Calculated properties

We ran TASK on r²SCAN+rVV10 geometries on a short-circuited Mo(110)/Hf0.5Zr0.5O2(001)/Mo(110) capacitor with a polar Pca2_1 film (8 cation layers, chemically ordered alloy, body-centered cubic Mo strained into lattice match with the film, sharp-interface monodomain model, P relative to Fm-3m fluorite, top-interface N excess of 1/2 per terminating cation, polarized from bottom to top) (remark: not checked against measurements) and found that its through-thickness electric field in the film (positive along P, negative against it) is -0.3 MV/cm.
When one Ne atom in amorphous HfO2 (at one cell's bottleneck, in a ring of 5 Hf and 5 O atoms, centred 0.82 Å from the nearest atom of the undisturbed glass, closest contact Ne to O 2.18 Å) is calculated with rev-vdW-DF2 on r²SCAN+rVV10 geometries (remark: not checked against measurements; a learned potential made the glass; bonds of the glass change), the overall permeation barrier along the optimal minimum-energy path (MEP) through the glass, referenced to the isolated gas species is 2.30 eV and the percolation barrier for diffusion through the glass, measured from the deepest site is 1.79 eV.
When the aqueous reaction H2O2 + GeF(OH)2(OSiH3) → GeF(OH)2(OOH) + SiH3(OH) (undissociated molecules at 1 mol/L in pure water, no explicit solvent) is calculated with r²SCAN-D4/SMD//B3LYP-D4 (remark: checked against only a few measurements), the reaction Gibbs energy ΔrG at 25 °C is 18.2 kJ mol⁻¹.
When (Ga, F) co-substituted perovskite BaTiO3 (1 Ga on Ti sites and 1 F on O sites per 8 formula units) (most stable configuration found, fully relaxed, monoclinic Cm, pseudocubic a ≤ b ≤ c) is calculated with PBEsol on r²SCAN+rVV10 geometries (remark: not checked against measurements), the average Born effective charge of F along the a axis is -1.50 e, the average Born effective charge of F along the b axis is -1.50 e and the average Born effective charge of F along the c axis is -2.25 e.
When GeH4 on TiN(111) capped by 1 ML O in the N lattice sites of the next layer (1.08 intact molecules per nm²) is calculated with r²SCAN+rVV10 (remark: an idealized termination), the shortest nonbonded distance from Ge of the adsorbed species to O of the substrate surface is 3.14 Å and the largest change in d(Ge–H) from the free to the adsorbed molecule is 0.003 Å.
When the etch step (*O)3Si(OH) + HF(g) + HF(g) → (*O)3SiF + HF(g) + H2O(g) (HF replacing OH, with a second HF as the proton's relay) on α-quartz SiO2(10-10) with 7.6 vicinal silanols per nm² (cell area 1.31 nm²) is calculated with transition-state theory on r²SCAN+rVV10 (remark: this method missed its lab check on barriers; the products lie above the transition state), the log10 of the rate constant in s⁻¹ for reaction from the adsorbed state at 25 °C is -4.7, the log10 of the rate constant in s⁻¹ for reaction from the adsorbed state at 250 °C is 2.4 and the log10 of the rate constant in s⁻¹ for reaction from the adsorbed state at 600 °C is 6.2.
We ran ωB97M-V/SMD//B3LYP-D4 with no outer waters on [NbO(O2)(OH)2(H2O)2]- (solvent: water) (distorted pentagonal bipyramidal, singlet, ligand bound by 2 O; ligand, in any protonation state: peroxide) and found that its Nb–O(ligand) Wiberg bond index is 0.67, its Nb–oxo Wiberg bond index is 1.69, its WBI(Nb–OH) is 0.61, its WBI_min(Nb–OH2) is 0.15 and its largest Nb–O(water) Wiberg bond index is 0.26.
When the reaction O-H* + Si(OEt)4 → O-Si(OEt)3* + EtOH (first ligand exchange) on OH-covered a-InGaZnO4 with 6.9 OH nm⁻² (1.16 nm² supercell) is calculated with ωB97M-V//r²SCAN+rVV10 (remark: r2SCAN+rVV10 missed its lab check on barriers; one patch of a glass that a learned potential made), the TS energy vs. separated reactants is -0.53 eV, the Eb,rev referenced to the adsorbed products is 1.26 eV and the overall reaction barrier, maximum energy rise from any state to a subsequent state, including product desorption is 0.75 eV.